We ran DFT-PBEsol on Al5 Cu2 Ni1 Rh2 (C2/m) (uniaxial strain ∥ [010]: -1.6%) and found that its longest Rh–X distance (X = first-shell neighbor) is 3.056 Å and its average transverse strain is 0.440 %.

When Rh1 Si1 (P21/c) (-0.75% equibiaxial strain in (001)) is calculated with DFT-PBE, the longest Rh–X distance (X = first-shell neighbor) is 3.059 Å and the out-of-plane strain normal to (001) is 1.025 %.